Simulation summary

1. wolframite-type iron vanadate (P2/c): r2SCAN+U and HSE06 ν of the strongest IR band 449 cm-1, IR intensity of the most intense mode 2502 km/mol, combined IR intensity of all vibrational modes 11526 km/mol, highest longitudinal-optic (LO) polar mode frequency 885 cm-1
2. barium orthoborate (R-3c), electrons in the conduction band: HSE06 with spin–orbit coupling Seebeck coefficient at 300 K and a carrier concentration of 1e+18 cm⁻³ -398 μV/K, Seebeck coefficient at 300 K and a carrier concentration of 1e+19 cm⁻³ -208 μV/K, Seebeck coefficient at 300 K and a carrier concentration of 1e+20 cm⁻³ -78 μV/K, Seebeck coefficient at 300 K and a carrier concentration of 1e+21 cm⁻³ -77 μV/K